Calculated properties

We ran r2SCAN meta-GGA on S6 Si2 Sn1 in No. 15 (T/K = 600) and found that its lattice thermal conductivity κ$_L$ in the a direction is 1.4 W m-1 K-1, its b-axis lattice thermal conductivity is 1.2 W m-1 K-1 and its LTC along the c-axis is 1.3 W m-1 K-1.
We ran r2SCAN meta-GGA on Ag2 Li2 S4 Ti1 in No. 121 (T/K = 300) and found that its κ$_{ph}$ is 1.6 W m-1 K-1, its lattice thermal conductivity without isotope scattering is 1.6 W m-1 K-1, its lattice thermal conductivity at a crystallite size of 100 nm is 0.96 W m-1 K-1, its lattice heat diffusivity is 0.91 mm²/s, its C$_V$ is 1.76 MJ/(m³ K) and its heat-capacity-weighted anharmonic phonon linewidth as a percentage of frequency is 5.6.
We ran r2SCAN meta-GGA on Ga1 O12 Ru2 Sr6 in No. 12 (T/K = 300) (remark: metallic, and in good metals electrons carry most of the heat; the lattice part leaves out scattering by electrons, so may be too high) and found that its lattice thermal conductivity κ$_L$ in the a direction is 3.6 W m-1 K-1, its b-axis lattice thermal conductivity is 3.7 W m-1 K-1 and its LTC along the c-axis is 3.8 W m-1 K-1.
When SrMg5P4 in P-3m1 (at 300 K) is calculated with r2SCAN meta-GGA, the κ$_{ph}$ is 2.4 W m-1 K-1, the lattice thermal conductivity without isotope scattering is 2.4 W m-1 K-1, the lattice thermal conductivity at a crystallite size of 100 nm is 1.9 W m-1 K-1, the lattice heat diffusivity is 1.4 mm²/s, the C$_V$ is 1.75 MJ/(m³ K) and the heat-capacity-weighted anharmonic phonon linewidth as a percentage of frequency is 3.3.
We ran r2SCAN+rVV10 on SrCaTeSe in R3m (at 300 K) and found that its lattice thermal conductivity κ$_L$ in the a direction is 5.4 W m-1 K-1, its b-axis lattice thermal conductivity is 5.4 W m-1 K-1 and its LTC along the c-axis is 6.0 W m-1 K-1.
We ran r2SCAN+U on Co2 O4 Sr1 in No. 11 (T/K = 300) and found that its κ$_{ph}$ is 23 W m-1 K-1, its lattice thermal conductivity without isotope scattering is 23 W m-1 K-1, its lattice thermal conductivity at a crystallite size of 100 nm is 13 W m-1 K-1, its lattice heat diffusivity is 8.4 mm²/s, its C$_V$ is 2.72 MJ/(m³ K) and its heat-capacity-weighted anharmonic phonon linewidth as a percentage of frequency is 0.65.
When Ba1 Cu1 Te3 Y1 in No. 63 (T/K = 600) is calculated with r2SCAN+rVV10, the κ$_{ph}$ is 0.85 W m-1 K-1, the lattice thermal conductivity without isotope scattering is 0.85 W m-1 K-1, the lattice thermal conductivity at a crystallite size of 100 nm is 0.74 W m-1 K-1, the lattice heat diffusivity is 0.64 mm²/s, the C$_V$ is 1.33 MJ/(m³ K) and the heat-capacity-weighted anharmonic phonon linewidth as a percentage of frequency is 7.0.
When Cr3 Rb1 S3 in No. 176 (T/K = 600) is calculated with r2SCAN meta-GGA, the κ$_{ph}$ is 1.4 W m-1 K-1, the lattice thermal conductivity without isotope scattering is 1.5 W m-1 K-1, the lattice thermal conductivity at a crystallite size of 100 nm is 1.3 W m-1 K-1, the lattice heat diffusivity is 0.78 mm²/s, the C$_V$ is 1.84 MJ/(m³ K) and the heat-capacity-weighted anharmonic phonon linewidth as a percentage of frequency is 3.3.
We ran r2SCAN meta-GGA on In1 Pt2 Sb1 Ti2 in No. 122 (T/K = 300) and found that its lattice thermal conductivity κ$_L$ in the a direction is 14 W m-1 K-1, its b-axis lattice thermal conductivity is 14 W m-1 K-1 and its LTC along the c-axis is 13 W m-1 K-1.
We ran r2SCAN meta-GGA on Al2 As2 O7 Sr1 in No. 155 (T/K = 300) and found that its κ$_{ph}$ is 4.4 W m-1 K-1, its lattice thermal conductivity without isotope scattering is 4.4 W m-1 K-1, its lattice thermal conductivity at a crystallite size of 100 nm is 3.3 W m-1 K-1, its lattice heat diffusivity is 2.3 mm²/s, its C$_V$ is 1.95 MJ/(m³ K) and its heat-capacity-weighted anharmonic phonon linewidth as a percentage of frequency is 1.8.
We ran r2SCAN meta-GGA on niobium oxyphosphate in No. 85 (T/K = 300) and found that its κ$_{ph}$ is 9.9 W m-1 K-1, its lattice thermal conductivity without isotope scattering is 9.9 W m-1 K-1, its lattice thermal conductivity at a crystallite size of 100 nm is 6.9 W m-1 K-1, its lattice heat diffusivity is 4.4 mm²/s, its C$_V$ is 2.25 MJ/(m³ K) and its heat-capacity-weighted anharmonic phonon linewidth as a percentage of frequency is 1.4.
When Cs2 Pd3 S4 in No. 69 (T/K = 300) is calculated with r2SCAN+rVV10, the κ$_{ph}$ is 3.1 W m-1 K-1, the lattice thermal conductivity without isotope scattering is 3.2 W m-1 K-1, the lattice thermal conductivity at a crystallite size of 100 nm is 2.5 W m-1 K-1, the lattice heat diffusivity is 2.1 mm²/s, the C$_V$ is 1.48 MJ/(m³ K) and the heat-capacity-weighted anharmonic phonon linewidth as a percentage of frequency is 1.1.